## Cd₂Hg₃S₃Se₂ [Imm2, #44], biaxial ε∥ = -1.2%, (001) plane
optB88-vdW results
calculated energy gap: 0.00 eV

## Ge₂BiGaSe₅ [Cm, #8], in the Ge₂BiSbSe₅ lattice
GW (G₀W₀@r2SCAN) results
calculated energy gap: 0.77 eV